When Au grain-boundary diffusion in fcc Rh along the Σ5 (310)[001] symmetric tilt boundary is calculated with DFT-r2SCAN (remark: this method missed its lab check), the E$_{m}$ of the Au–vacancy complex on Rh sites, ∥ [001] is 1.35 eV and the E$_{m}$ of the Au–vacancy complex on Rh sites, ∥ [1$\bar{3}$0] is 1.35 eV.